Crystal & System & Functional & Remark & Result \\
\hline
dimerized Ge(100)-(2×1) surface saturated with one H atom per dimer atom & SiH2Cl2 adsorbed, in-plane cell area 1.28 nm² & transition-state theory on HSE06-D3(BJ)//r2SCAN+rVV10 & not checked against measurements & log10 of the rate constant of molecular desorption in s⁻¹ (150 °C) 11.7; log10 of the rate constant of molecular desorption in s⁻¹ (250 °C) 12.5; log10 of the rate constant of molecular desorption in s⁻¹ (350 °C) 13.0 \\
amorphous In-Ga-Zn oxide (In:Ga:Zn = 4:1:1) & O atom (bonded to 3 In and 1 Zn at 1.89 to 2.21 Å), defect-free, quenched sample 3 & LAK on r2SCAN geometries & such values missed their lab check; a learned potential made the glass; the sign means little, as η is near 1 & quadrupole coupling C_Q of ¹⁷O -2.28 MHz \\
the gas-phase dissociative electron attachment e⁻ + MoCl2Br2 → MoCl2Br + Br⁻ & - & CCSD(T)//ωB97X-D3(BJ) & not checked against measurements; some of this molecule's thresholds have a large triples correction & thermochemical threshold energy at 0 K -0.49 eV \\
gaseous ZrCl4(OH2)⁻ & doublet, anion of: aquatetrachlorozirconium & ωB97X-D3(BJ) & - & highest Hirshfeld spin population on one Cl atom 0.05; Hirshfeld spin population on the aqua ligand 0.03 \\
gaseous Ti(nPr)Cl3 & - & PBE0-D3(BJ) & - & Ti-C distance (centre to ligand) 2.019 Å; Ti-Cl distance (centre to ligand) 2.183 Å; intrinsic atomic orbital charge on the central Ti 1.24 e; Bader charge on the central Ti 2.00 e \\
the gas-phase dissociative ionization e⁻ + TiF4(NMe3) → TiF4 + NMe3⁺ + 2 e⁻ & - & PBE0-D3(BJ)//ωB97X-D3(BJ) & not checked against measurements & thermochemical threshold energy at 0 K 8.46 eV \\
aqueous [Ga(C$_4$H$_2$O$_4$)(H$_2$O)$_4$]⁺ ion & octahedral, singlet, ligand bound by 2 carboxyl O; ligand, in any protonation state: maleate & B3LYP-D4/C-PCM with no outer waters & - & bond length from Ga to the ligand's carboxyl O 1.910 Å; shortest bond length from Ga to water 2.038 Å; longest bond length from Ga to water 2.044 Å \\
single Ru atom adsorbed on Au(100) & - & r2SCAN+rVV10 & the adatom is metastable, as it's lower once it enters or rearranges the surface & distance to the nearest Au atom (at its lowest site) 2.61 Å; height above the clean surface's outermost atom (at its lowest site) 1.26 Å; Bader charge (at its lowest site) 0.45 e; magnitude of its Hirshfeld spin moment (at its lowest site) 2.56 μB \\